- In2Sc6BN in #123: r2SCAN bulk modulus 96 GPa
- NbCo2Fe in P4/mmm: rVV10 (remark: not the ground state) bulk modulus 191 GPa